Computed values

HSE06 hybrid DFT predicts that interstitial C in 3C-SiC [F-43m] (in its lowest form at each charge) (remark: not checked against measurements) has an algebraically smallest eigenvalue of P_ij, the elastic dipole tensor, in the +1 charge state with E_F at the valence-band edge (positive if the crystal expands) of 8.6 eV, an intermediate principal value of the elastic dipole tensor (positive = expansive) for charge state +1, Fermi level at the VBM of 18.4 eV and a largest elastic dipole eigenvalue at charge +1, Fermi energy at the valence-band maximum (positive if the lattice expands) of 24.2 eV.

DFT (PBEsol) predicts that interstitial C in HfO2 [Pca21] (in the lowest form on its migration path) (remark: a rival form or path lies close; not checked against measurements) has an algebraically smallest eigenvalue of P_ij, the elastic dipole tensor, in the -2 charge state with E_F at the valence-band edge (positive if the crystal expands) of 2.7 eV, an intermediate principal value of the elastic dipole tensor (positive = expansive) for charge state -2, Fermi level at the VBM of 12.4 eV and a largest elastic dipole eigenvalue at charge -2, Fermi energy at the valence-band maximum (positive if the lattice expands) of 24.7 eV.

r2SCAN meta-GGA gives a H interstitial adjacent to O at the P position in InP (minimum-energy configuration at every charge state) an algebraically smallest eigenvalue of P_ij, the elastic dipole tensor, in the +2 charge state with E_F at the valence-band edge (positive if the crystal expands) of 2.1 eV, an intermediate principal value of the elastic dipole tensor (positive = expansive) for charge state +2, Fermi level at the VBM of 5.5 eV and a largest elastic dipole eigenvalue at charge +2, Fermi energy at the valence-band maximum (positive if the lattice expands) of 7.2 eV.

r2SCAN meta-GGA gives C at the Al position adjacent to C at the Al position in α-Al2O3 (minimum-energy configuration at every charge state) (remark: not checked against measurements) an algebraically smallest eigenvalue of P_ij, the elastic dipole tensor, in the +2 charge state with E_F at the valence-band edge (positive if the crystal expands) of -12.6 eV, an intermediate principal value of the elastic dipole tensor (positive = expansive) for charge state +2, Fermi level at the VBM of -5.6 eV and a largest elastic dipole eigenvalue at charge +2, Fermi energy at the valence-band maximum (positive if the lattice expands) of 28.7 eV.